First-principles data

DFT (PBEsol) gives cubic Mg2C (Fm-3m) (+1.5% biaxial strain in the (110) plane) an energy relative to the unstrained cell of 3.995 meV/atom and a mean in-plane stress, positive in tension of 3.147 GPa.
DFT-LDA predicts that InAlP2 (P-4m2) (+0.5% biaxial strain in the (110) plane) has an energy relative to the unstrained cell of 0.327 meV/atom and a mean in-plane stress, positive in tension of 0.547 GPa.